Computed values

HSE12 gives tetragonal WRu₂Ni [P4/mmm] a calculated VBM–CBM gap of 0.00 eV.

r2SCAN0 gives K2CaTiSe4 [P-1] (P2/m order) a calculated VBM–CBM gap of 1.78 eV.

optPBE-vdW predicts that PbBeSTe [R3m] (at 0.5 GPa) has a calculated VBM–CBM gap of 0.00 eV.

r2SCAN gives rhombohedral Cr₂Te₃ (dichromium tritelluride) [R3̄] a calculated VBM–CBM gap of 0.00 eV.

HSE06 predicts that rhombohedral ordered Ta₀.₅Nb₀.₅Mo₆ [R3̄] (ε_biax = +0.75% in the (0001) plane) has a calculated VBM–CBM gap of 0.00 eV.

LDA gives trigonal Ba₂PbTe₃ [P3̄m1] (ε_biax = +2% in the (0001) plane) a calculated VBM–CBM gap of 1.35 eV.

LDA predicts that orthorhombic Zr₃NbCN₃ [Amm2] has a calculated VBM–CBM gap of 0.00 eV.

In experiments on YP (Fm-3m), the band gap is 1.0 eV. r2SCAN gives B2 yttrium(III) phosphide a calculated VBM–CBM gap of 0.00 eV.